formula, space group, system, method, calculated gap between filled and empty levels [eV]
Cd₂Hg₄ZnTe₇, Cm, -, PBEsol, 0.000
AgInSe2, R-3m, "Mg substituting for In, 1 in 7", r2SCAN, 0.000
Cd₄AsSe₂I, I-42m, "antimony-for-selenium substitution (Sb_Se), 1/8 substitution", PBEsol, 0.000
Ba2V3O9, P21, "Br substituting for V (site 2 of 3), 1 in 6", r2SCAN, 1.097
InGaPAs, P2, "Pb substituting for In (site 1 of 2), 1 in 6", PBEsol, 0.000
Sn₄Ge₂S₃Te₃, Pm, "neutral tin-on-tellurium antisite defect (Sn_Te) (next to 6 Sn), 24-atom supercell", HSE06, 0.000
SnGe5Si2, Pmm2, "neutral Ge vacancy (next to 3 Ge and 1 Si), 32-atom cell", HSE06, 0.000
GaPb7S4Te4, P1, far pair, HSE06, 0.000